Computed values

| Formula | Space group | Case | Functional | Remark | Result |
|---|---|---|---|---|---|
| (110) S2 Sb1 surface | C2/m | top layer Sb, then SbS, from the bulk band edges | hybrid DFT (HSE06) | - | ionisation energy 5.18 eV |
| tetragonal AgGaS2 | - | missing Ga atom (V_Ga) | r2SCAN with HSE06 band edges | further charges may be stable | (+2/+1) thermodynamic transition level above the valence band edge 0.13 eV; (+2/+1) thermodynamic transition level below the conduction band edge 2.12 eV; (+1/0) thermodynamic transition level above the valence band edge 0.70 eV; (+1/0) thermodynamic transition level below the conduction band edge 1.55 eV; (-2/-3) thermodynamic transition level above the valence band edge 1.64 eV; (-2/-3) thermodynamic transition level below the conduction band edge 0.61 eV |
| Ba3P2S8 | P-3m1 | (0001) surface, ending in Ba over 3 S | r2SCAN+rVV10 | - | Δz of surface Ba (positive away from the slab center) -0.18 Å |
| (Sc0.9375Al0.0625)2O3 | Ia-3 | random mixed crystal | DFT (r2SCAN) | The cell didn't keep the structure that is given, since the atoms of one kind of site moved 0.12 Å together, so its values are those of a distorted form | avg. interatomic distance for bonded Sc–O pairs 2.12 Å; avg. interatomic distance for bonded Al–O pairs 1.98 Å |